Simulation summary

Crystal  System  Theory  Remark  Axial hyperfine parameter b for ¹⁸³W (with A∥ = a + 2b) [MHz]
m-hafnia  W_Hf-La_Hf associate, charge 0, spin 1/2, about C1 symmetry, nucleus: W with 7 O at 1.92 to 2.23 Å, part of the defect and with the most spin  HSE06  transition-metal guests' couplings missed their lab check; the orbital term is left out, and may be large; the isotropic part lacks core polarization; in a test radical the isotropic part was over 25% off the all-electron value  33.5